DFT results

* HfSn₃S₂Se₆ (#156), ε_biax = -0.8% in the (0001) plane: PBE+D3(BJ) strain normal to the (0001) plane 0.614 %
* In₄C₂Sn (#160), ε_biax = +3% in the (0001) plane: rev-vdW-DF2 strain normal to the (0001) plane -1.748 %
* Ti₅Ge₃ (#193), ε_biax = -2% in the (0001) plane: GGA-PBEsol strain normal to the (0001) plane 0.891 %
* Hf₂TiS₃Se₃ (#156), ε_biax = -1.2% in the (0001) plane: PBE+D3(BJ) strain normal to the (0001) plane 0.536 %
* TiMoS₂Se₂ (#156), ε_biax = +3% in the (0001) plane: rVV10 strain normal to the (0001) plane -1.508 %
* LiNa₂CuSe₂ (#187), ε_biax = +0.5% in the (0001) plane: GGA-PBEsol strain normal to the (0001) plane -0.538 %
* ordered GeSb₂Se₁.₅Te₂.₅ (#160), ε_biax = +2.25% in the (0001) plane: rev-vdW-DF2 strain normal to the (0001) plane -2.427 %
* Al₂Cu (#164), ε_biax = +2% in the (0001) plane: GGA-PBEsol strain normal to the (0001) plane -1.004 %
* NbW₂MoS₈ (#156), ε_biax = -2% in the (0001) plane: PBE+D3(BJ) strain normal to the (0001) plane 0.614 %
* In2GaAlO6 (R3), +2.4% biaxial strain in the (0001) plane: GGA-PBE strain normal to the (0001) plane -1.702 %
* ordered In₀.₂₅Ga₀.₇₅P (#160), ε_biax = -3% in the (0001) plane: GGA-PBEsol strain normal to the (0001) plane 1.540 %
* ordered MoSe₁.₅Te₀.₅ (#156), ε_biax = -0.75% in the (0001) plane: PBE+D3(BJ) strain normal to the (0001) plane 0.317 %